DFT results

r2SCAN+rVV10 run on stannite Cu2CdSnS4 (I-42m), (001) surface (remark: may be polar) finished: surface energy per unit area = 1.19 J m-2
r2SCAN+U run on orthorhombic thulium cobaltite(121) slab, ISPIN = 1 finished: surface energy per unit area = 1.90 J m-2
r2SCAN+rVV10 run on Mg2AsN3(100) slab (Cmc2_1) finished: surface energy per unit area = 1.64 J m-2
r²SCAN run on NbW2Mo8 (C2/m), (010) surface finished: surface energy per unit area = 3.07 J m-2
r²SCAN run on CuAu-type NiPt(100) slab finished: surface energy per unit area = 2.22 J m-2
r²SCAN run on HoNiCu4(041) slab (Cmmm), ISPIN = 1 finished: surface energy per unit area = 1.70 J m-2
r²SCAN run on CuGaSeS(001) slab (Pmm2) finished: surface energy per unit area = 0.44 J m-2
r²SCAN run on Cd4OSe3(110) slab (P-43m) finished: surface energy per unit area = 0.34 J m-2
r²SCAN run on YMoB3(11-2) slab (P2_1/m) finished: surface energy per unit area = 2.20 J m-2
r²SCAN run on BaAgO2(100) slab (P4/mmm) finished: surface energy per unit area = 0.82 J m-2
r2SCAN+rVV10 run on Rb5AsS4Br2(011) slab (Amm2) finished: surface energy per unit area = 0.22 J m-2
r2SCAN+rVV10 run on Dy2Se2S(100) slab (Pnma) finished: surface energy per unit area = 0.75 J m-2
r²SCAN run on Mg2Pd4AlSn(01-15) slab (R-3m) finished: surface energy per unit area = 1.23 J m-2
r²SCAN run on Ti4CuN2(023) slab (Cmcm) finished: surface energy per unit area = 2.22 J m-2
PBEsol run on In2AlN3(110) slab (Cmc2_1) finished: surface energy per unit area = 1.69 J m-2
r2SCAN+rVV10 run on pyrochlore lanthanum hafnate(111) slab (Fd-3m) (remark: may be polar) finished: surface energy per unit area = 1.76 J m-2
r²SCAN run on CdIn2GeN4(102) slab (I-42m) finished: surface energy per unit area = 1.62 J m-2
r2SCAN+rVV10 run on Cd4BeSe5(310) slab (I-4) finished: surface energy per unit area = 0.63 J m-2
r²SCAN run on BiMg2GaN4 (Pmn21), (001) surface (remark: may be polar) finished: surface energy per unit area = 1.70 J m-2
r²SCAN run on Cu2MgSiTeSe3(111) slab (Cm) finished: surface energy per unit area = 0.43 J m-2
r²SCAN run on Hf2TiN(0001) slab (P6_3/mmc) finished: surface energy per unit area = 2.20 J m-2
r2SCAN+rVV10 run on TaRu2(010) slab (Pnma) finished: surface energy per unit area = 3.31 J m-2
r²SCAN run on Ho2Ni5B4(001) slab (C2/m), ISPIN = 1 finished: surface energy per unit area = 1.76 J m-2
r²SCAN run on L12 Mg3In(110) slab finished: surface energy per unit area = 0.71 J m-2
r²SCAN run on Mg2Tl(11-21) slab (P-62m) finished: surface energy per unit area = 0.57 J m-2
r2SCAN+rVV10 run on RhPd3Bi8(102) slab (P2/m) finished: surface energy per unit area = 0.86 J m-2
r²SCAN run on ScCo2Si2 (I4/mmm), (104) surface, no spin finished: surface energy per unit area = 2.09 J m-2
r²SCAN run on Cu2ZnSiSeS3 (P1), (101) surface finished: surface energy per unit area = 0.49 J m-2
r2SCAN+rVV10 run on Cu9In11Se20 (I-4), (130) surface finished: surface energy per unit area = 0.45 J m-2
r²SCAN run on D019 MoIr3(10-10) slab finished: surface energy per unit area = 3.06 J m-2
r2SCAN+rVV10 run on TlTeSe2(-111) slab (P-1) (remark: perhaps lowered by a distortion) finished: surface energy per unit area = 0.21 J m-2
r²SCAN run on AgHgTeF(110) slab (Pmma) (remark: perhaps lowered by a distortion) finished: surface energy per unit area = 0.13 J m-2